Q: What does a mean-field microkinetic model on RPBE//rev-vdW-DF2 (worse than guessing on published processes) give for thermal atomic layer deposition of iridium from Ir(cod)Cp and CH$_3$OH on the Ir(211) surface (doses: 10 Pa for 2 s then 100 Pa for 10 s, with 5 s purges, cod: 1,5-cyclooctadiene) (remark: this model missed its lab check; every site acts as a step edge in the model; the precursor already loosens a ligand as it lands; the model has no sink for the precursor's carbon, so any that stays limits growth; no growth of Ir, with solid C favoured; that may be false, as this functional puts deposition too far uphill)?
A: The net Ir gain per ALD cycle at a substrate temperature of 300 °C is 0.00 atoms/nm².